First-principles data

Within r2SCAN, the lanthanum tin oxide La6Sn3O2 (space group I4/mmm) is found to have a Vzz at the O nucleus of -0.36 ×10²¹ V/m², a η of the EFG at O of 0.00, an O quadrupolar coupling constant CQ (absolute value) of 0.226 MHz and a highest O NQR frequency of 0.068 MHz. Within r2SCAN, Sr2Zn4Ga3Si (space group P-4m2) is found to have a real part of the dielectric function at 633 nm of -1.1 and an imaginary permittivity ε″ at 633 nm of 13. Fe6RhIr (space group P4/mmm) was studied in r2SCAN, where its volume-normalised absorption cross-section of a small spherical particle in water over 400–700 nm equals 14 μm²/μm³ and its volume-normalised absorption cross-section of a small spherical particle in water over 700–1350 nm equals 4.5 μm²/μm³. the Nb-V-Cr-Ru compound NbVCrRu (space group P4mm) was studied in r2SCAN, where its on-site magnetic moment m_Nb equals -0.18 Bohr magnetons, its on-site magnetic moment m_V equals -0.66 Bohr magnetons, its on-site magnetic moment m_Cr equals 0.86 Bohr magnetons and its on-site magnetic moment m_Ru equals 0.14 Bohr magnetons. CaMn2O(PO4)2 (space group Pnma) was studied in HSE06, where its calculated min. direct gap equals 2.35 eV. Within r2SCAN, the Cu-Au-Zn compound Cu4AuZn8 (space group I4/mmm) is found to have a reflectance at 450 nm of 77 %, a reflectance at 550 nm of 75 %, a reflectance at 633 nm of 75 % and a reflectance at 650 nm of 75 %. Within r²SCAN+rVV10 shifted to the HSE06 gap, C38H38O4 (space group P-1) is found to have a n (λ = 589 nm, E at 17° to c) of 1.64, a refractive index n at 48° from [010] (λ = 589 nm) of 1.91 and a refractive index for 589 nm light polarised at an angle of 38° to the a-axis of 1.98. Within r²SCAN+rVV10 shifted to the HSE06 gap, C10H6ClNO (space group P21/c) is found to have a n(0) of 1.97, an ion-clamped dielectric constant of 3.86, an index of refraction at 589 nm of 2.08, a birefringence Δn at long wavelengths of 0.610, a 589 nm birefringence of 0.759 and a Vd of 10.